Computed values

Within r²SCAN ΔSCF, a C_Si center in low quartz (SiO2) (charge 0, atom: O with 1 C at 1.40 Å and 1 Si at 1.64 Å, 1.4 Å from the defect) (remark: such values missed their lab check) is found to have a change in oxygen 1s binding energy from its perfect-crystal value of 0.38 eV, an initial-state term of ΔEB(O 1s) (defective minus perfect crystal) of 0.54 eV and a screening contribution to the O 1s binding-energy shift with respect to the pristine crystal of -0.16 eV.
Interstitial H in cubic Sc2O3 (Ia-3) (charge -1, atom: O with 4 Sc at 2.03 to 2.14 Å, 2.3 Å from the defect) was studied in r²SCAN ΔSCF (remark: such values missed their lab check), where its change in oxygen 1s binding energy from its perfect-crystal value equals -0.36 eV, its initial-state term of ΔEB(O 1s) (defective minus perfect crystal) equals -0.34 eV and its screening contribution to the O 1s binding-energy shift with respect to the pristine crystal equals -0.02 eV.
Within r²SCAN ΔSCF, a hydroxyl's O at an O vacancy holding two H (charge +2) in indium zinc oxide (amorphous, 1 In per 3 Zn) (remark: a learned potential made the glass; without the cell's charged background, about 0.2 eV higher per unit of positive charge) is found to have an average O 1s chemical shift from the mean oxygen binding energy in the defect-free film (4 sites) of 1.48 eV, an O 1s core-level binding energy shift relative to the O average in the defect-free film (minimum over 4 sites) of 1.31 eV and an O 1s core-level binding energy shift relative to the O average in the defect-free film (maximum over 4 sites) of 1.57 eV.
An O atom (neighbours Ga at 1.86 Å (which has 4 O), Zn at 2.10 Å (4 O), Zn at 2.19 Å (4 O), In at 2.19 Å (5 O); 2.37 Å from the defect) at an O vacancy (charge 0; the missing O was bonded to 2 In, 1 Ga and 1 Zn; nearest metals In at 1.9 Å, In at 2.2 Å, Ga at 2.4 Å, Zn at 3.0 Å and Zn at 3.4 Å) in amorphous In-Ga-Zn oxide (In:Ga:Zn = 2:1:3) was studied in r²SCAN ΔSCF (remark: not checked against measurements; a learned potential made the glass; includes a lasting rearrangement of the glass), where its core-electron binding energy shift ΔCEBE of O 1s from the O mean in the defect-free film equals 0.29 eV.
An O atom (bonded to 1 Al at 1.81 Å and 3 Ga at 2.02 to 2.12 Å; 1.3 Å into the β-Ga2O3 from the interface) in a stack of amorphous Al2O3 on the (-201) surface of β-Ga2O3 was studied in r²SCAN ΔSCF on HSE06 geometries (remark: atoms' shifts narrowly missed their lab check; one small model of the interface; the glass has partly ordered), where its O 1s core-level shift relative to the mean binding energy inside the β-Ga2O3 equals 0.14 eV.
Within r²SCAN ΔSCF, an O atom (neighbours Zn at 1.93 Å (which has 4 O), Zn at 1.95 Å (3 O), In at 2.06 Å (4 O); 3.0 Å from the defect) at an O vacancy holding one H (charge -1; as H on metal; the missing O was bonded to 1 In, 1 Ga and 1 Zn; nearest metals Ga at 1.8 Å, Zn at 2.1 Å, In at 2.7 Å, In at 3.0 Å and Zn at 3.0 Å) in a-In–Ga–Zn–O with cation ratio In:Ga:Zn = 5:1:6 (remark: not checked against measurements; a learned potential made the glass; it may ionize in a larger cell; metals trap two of the electrons, and in HSE06 such forms are almost never as stable as charge +1; includes a lasting rearrangement of the glass; without the cell's charged background, about 0.2 eV higher per unit of positive charge) is found to have a core-electron binding energy shift ΔCEBE of O 1s from the O mean in the defect-free film of 0.16 eV.
Within LAK ΔSCF on r²SCAN geometries, a hydroxyl's O at interstitial H (charge -1; with two electrons trapped on metals) in amorphous In-Ga-Zn oxide (In:Ga:Zn = 5:1:3) (remark: a learned potential made the glass; without the cell's charged background, about 0.2 eV higher per unit of positive charge; most sites may ionize in a larger cell; some sites aren't minima in HSE06; most sites include a lasting rearrangement of the glass; most sites are probably less stable than at charge +1) is found to have an average O 1s chemical shift from the mean oxygen binding energy in the defect-free film (16 sites) of 1.27 eV, an O 1s core-level binding energy shift relative to the O average in the defect-free film (minimum over 16 sites) of 0.35 eV, an O 1s core-level binding energy shift relative to the O average in the defect-free film (maximum over 16 sites) of 2.14 eV, an average O 1s BE shift for the 6 sites with 2 In and 1 Zn nearest neighbors (vs. the O mean in the defect-free film) of 1.11 eV and an average O 1s binding energy shift of the 3 O atoms coordinated by 3 In, with respect to the O average in the defect-free film of 1.17 eV.
Within PBEsol ΔSCF on HSE06 geometries, an O atom (bonded to 2 Si at 1.62 Å with an angle of 158°; 5.4 Å into the amorphous SiO2 from the interface) in a stack of SiO2 on relaxed Si0.25Ge0.75(001) (remark: atoms' shifts narrowly missed their lab check; one small model of the interface; the alloy is an ordered stand-in) is found to have a core-level shift (CLS) of O 1s from its mean binding energy at interior sites of the amorphous SiO2 of 0.18 eV, an initial-state ΔBE(O 1s) vs. mean line in the a-SiO2 interior of 0.17 eV and a final-state contribution to the O 1s core-level shift relative to the mean line inside the amorphous SiO2 of 0.01 eV.
Within r²SCAN ΔSCF on HSE06 geometries, an O atom (bonded to 1 Si at 1.65 Å and 2 Ga at 1.93 to 1.99 Å; 0.8 Å into the β-Ga2O3 from the interface) in a stack of amorphous SiO2 on the (010) surface of β-Ga2O3 (remark: atoms' shifts narrowly missed their lab check; one small model of the interface) is found to have an O 1s core-level shift relative to the mean binding energy inside the β-Ga2O3 of 1.42 eV.
Within r²SCAN ΔSCF, an O atom (bonded to 2 Si at 1.64 to 1.65 Å with an angle of 129°; 3.2 Å into the amorphous SiO2 from the electrode's outer plane) in a stack of amorphous SiO2 between Ru(0001) electrodes with 1.1 more O per nm² (remark: atoms' shifts narrowly missed their lab check; one small model of the interface; the shift's zero is unsure by a few tenths of an eV) is found to have an O 1s core-electron binding energy shift (ΔCEBE), zeroed at the mean for amorphous SiO2 lying 3 to 5.5 Å from the metal of -0.63 eV.
Al on Hf's site next to interstitial H in monoclinic HfO2 (P21/c) (charge 0, atom: O with 3 Hf at 2.05 to 2.11 Å, 2.9 Å from the defect) was studied in r²SCAN ΔSCF (remark: such values missed their lab check), where its O 1s XPS chemical shift vs. the equivalent site in the defect-free crystal equals -0.64 eV, its O 1s core-level shift with respect to the site-averaged pristine bulk value equals -0.39 eV, its initial-state O 1s binding-energy shift with respect to the corresponding site in the pristine crystal equals -0.67 eV and its final-state relaxation contribution to the O 1s BE shift from the perfect-lattice value at the same site equals 0.03 eV.
H_i-B_Si in sinoite (Si2N2O) (charge 0, atom: O with 1 H at 0.96 Å and 1 Si at 1.64 Å, 1.0 Å from the defect) was studied in PBEsol ΔSCF on r²SCAN geometries (remark: such values missed their lab check), where its change in oxygen 1s binding energy from its perfect-crystal value equals 0.47 eV.
An O atom (neighbours Ga at 1.83 Å (which has 3 O), Zn at 1.90 Å (4 O), Zn at 2.02 Å (5 O); 2.44 Å from the defect) at an O vacancy holding one H (charge -1; as H on metal; the missing O was bonded to 2 Ga and 1 Zn; nearest metals Ga at 1.8 Å, Zn at 1.9 Å, Ga at 2.7 Å, Ga at 3.1 Å and Ga at 3.4 Å) in a-In–Ga–Zn–O with cation ratio In:Ga:Zn = 1:1:4 was studied in HSE06 ΔSCF on r²SCAN geometries (remark: not checked against measurements; a learned potential made the glass; it may ionize in a larger cell; metals trap two of the electrons, and in HSE06 such forms are almost never as stable as charge +1; without the cell's charged background, about 0.2 eV higher per unit of positive charge), where its core-electron binding energy shift ΔCEBE of O 1s from the O mean in the defect-free film equals -1.07 eV.
Within PBEsol ΔSCF on HSE06 geometries, an O atom (bonded to 2 Si at 1.63 to 1.68 Å with an angle of 121°; 3.3 Å from the defect's centre; 0.5 Å into the Si from the interface) at a Si dangling bond (backed by three Si, a model of the Pb1 centre) (charge 0; spin moment 1 μB; 1.1 Å into the Si from the interface) in a stack of SiO2 on Si(001) under 1.5% biaxial tension (remark: atoms' shifts narrowly missed their lab check; one small model of the interface; the mean of any spin-split line) is found to have an O 1s BE shift vs. the same atom without the defect of -0.02 eV.
Within PBEsol ΔSCF on r²SCAN geometries, an In_Zn center in monoclinic InGaZnO4 (P2/m) (Ga and Zn ordered in rows, charge +1, atom: O with 4 In at 2.06 to 2.19 Å, 2.1 Å from the defect) (remark: such values missed their lab check) is found to have an O 1s XPS chemical shift vs. the equivalent site in the defect-free crystal of 0.63 eV and an O 1s core-level shift with respect to the site-averaged pristine bulk value of 0.39 eV.
An O atom (bonded to C, and to Ti of the surface) of intact adsorbed CO on pristine (001) facet of C54-type TiSi2 (surface concentration Γ = 0.64 nm⁻²) was studied in r²SCAN ΔSCF on r²SCAN+rVV10 geometries (remark: not checked against measurements; the thin slab distorts; the surface is metastable, as it has a lower form), where its O 1s XPS chemical shift referenced to O bonded to C in the free CO molecule after addition of the adsorbate-free surface's work function equals -8.30 eV, its initial-state component of the O 1s binding energy shift with respect to O bound to C in gaseous CO, vacuum-referenced by adding the adsorbate-free surface's work function equals -2.81 eV and its final-state component ΔE_final of the O 1s shift from O bonded to C in CO gas, after addition of the work function of the surface without adsorbate equals -5.49 eV.